{"compound": "Ca3Cu2Ga4", "space_group": "C2/m", "method": "r2SCAN", "field gradient Vzz (Cu) [×10²¹ V/m²]": 2.77, "field gradient's asymmetry (Cu)": 0.57, "quadrupole coupling size (Cu) [MHz]": 14.7, "highest NQR line (Cu) [MHz]": 7.77}
{"compound": "C24H20Mn3N10O10", "space_group": "P-1, No. 2", "method": "r²SCAN+rVV10", "bulk over shear modulus": 2.56, "longitudinal sound speed [km/s]": 4.03, "transverse sound speed [km/s]": 2.04, "mean sound speed [km/s]": 2.29, "Debye temperature [K]": 315, "minimum lattice thermal conductivity [W/(m K)]": 0.96}